With r2SCAN+rVV10, we obtain for hexagonal B3PbSc2 [P-6m2] (no spin) a volume of 13.8 Å³/atom.

With DFT (r2SCAN), we obtain for monoclinic Bi2CsK2O12Ta3 [C2/m] a volume of 19.0 Å³/atom.